{"compound": "Sc6IrSb2", "space_group": "P31m", "system": "neutral V_Sc center (12-fold site), 27-atom cell", "method": "rMS-RPBEl", "near-Fermi-level density of states (DOS, window half-width ≈ 0.4 eV) [states/eV per atom]": 0.901}
{"compound": "Hf2Se3", "space_group": "R-3", "system": "S_Se center, 16.7% S", "method": "TM", "near-Fermi-level density of states (DOS, window half-width ≈ 0.4 eV) [states/eV per atom]": 0.420}